Q: What does DFT (PBEsol) give for Li2TaSbO6 in P4/m?
A: The calculated E_gap is 1.60 eV.

Task: estimate the vdW-DF-C09 result for Ba2CaTi3O9 in P-3m1 (on the lattice of Ba2SrTi3O9).
Answer: directionally averaged hole effective mass (harmonic mean) 1.123 m₀

Task: estimate the DFT (PBEsol) result for In2AlN3 (indium aluminum nitride) in Imm2 (-3.6% uniaxial strain parallel to [001]).
Answer: longest Al–neighbour distance in the first coordination sphere 1.945 Å and average lateral strain 1.424 %

Q: What does MACE-MPA-0 (machine-learned potential) give for an isolated sheet of GeBi2Te4 (biaxial in-plane strain ε = +2%)?
A: The energy relative to the unstrained structure is 5.053 meV per atom and the average in-plane stress (tensile positive) is 1.665 N/m.